DFT results

otherwise hydrogen-covered silicon (001)-(2×1) surface, reaction GeCl4(g) → GeCl3* + Cl* (dissociative adsorption) at neighbouring atoms of two dimers in one row (bare Ge and bare Ge), 2.36 nm² cell by transition-state theory on HSE06-D3(BJ)//r²SCAN+rVV10 (remark: r2SCAN+rVV10 missed its lab check on barriers; a lower path may exist) → common logarithm of the rate constant in s⁻¹ for the adsorbed reactant to cross the barrier at 800 °C 11.4, common logarithm of the rate constant in s⁻¹ for the adsorbed reactant to cross the barrier at 1000 °C 11.6
β-Si3N4(0001) with 6.0 NH2 and 6.0 NH per nm², reaction N-MoCl4* + N2H4 → N-MoCl3(NHNH2)* + HCl (co-reactant's ligand exchange; following N-H* + MoCl5 → N-MoCl4* + HCl; the grafted Mo is bonded to one N of the surface; one surface proton has also moved), 1.50 nm² cell by transition-state theory on rev-vdW-DF2//r²SCAN+rVV10 (remark: r2SCAN+rVV10 missed its lab check on barriers; a lower path may exist; the products lie above the transition state; the saddle may be that of another motion) → common logarithm of the rate constant in s⁻¹ for the adsorbed reactant to cross the barrier at 300 °C 4.8, common logarithm of the rate constant in s⁻¹ for the adsorbed reactant to cross the barrier at 400 °C 6.1
H-covered Si(001)-2×1, strained by −3.0% in its plane, reaction H* + H* → H2(g) (recombinative desorption) at the two atoms of one dimer (Si-H and Si-H), 2.22 nm² cell by transition-state theory on rev-vdW-DF2//r²SCAN+rVV10 (remark: r2SCAN+rVV10 missed its lab check on barriers) → log₁₀ of the first-order rate constant for barrier crossing at 400 °C, in s⁻¹ -5.0, log₁₀ of the first-order rate constant for barrier crossing at 600 °C, in s⁻¹ -0.7, log₁₀ of the first-order rate constant for barrier crossing at 800 °C, in s⁻¹ 1.9, log₁₀ of the first-order rate constant for barrier crossing at 1000 °C, in s⁻¹ 3.7
hydroxylated α-cristobalite SiO2(101) with 4.9 single silanols per nm², reaction Hf-O-H* + InMe3 → Hf-O-InMe2* + CH4 (next cycle's ligand exchange; following O-H* + HfCl4 → O-HfCl3* + HCl and then O-HfCl3* + H2O → O-HfCl2(OH)* + HCl and then O-HfCl2(OH)* + H2O → O-HfCl(OH)2* + HCl and then O-HfCl(OH)2* + H2O → O-Hf(OH)3* + HCl; the grafted Hf is bonded to one O and one OH of the surface), 1.63 nm² cell by transition-state theory on r²SCAN+rVV10 (remark: this method missed its lab check on barriers) → common logarithm of the rate constant in s⁻¹ for the adsorbed reactant to cross the barrier at 300 °C 7.5, common logarithm of the rate constant in s⁻¹ for the adsorbed reactant to cross the barrier at 400 °C 8.2
fluorinated α-Al2O3(0001), with 10.2 F per nm², ligand transfer F* + AlCl(CH3)2 → CH3* + AlFCl(CH3), which hands CH3 to a top Al atom (originally bonded to 2 O and 2 F), 1.37 nm² cell by transition-state theory on RPBE//r²SCAN+rVV10 (remark: r2SCAN+rVV10 missed its lab check on barriers; a higher saddle may lie on the way; the products lie above the transition state; the starting site has a lower form) → lg(k/s⁻¹) at 150 °C, reactant already adsorbed 4.0, lg(k/s⁻¹) at 250 °C, reactant already adsorbed 5.6, lg(k/s⁻¹) at 350 °C, reactant already adsorbed 6.7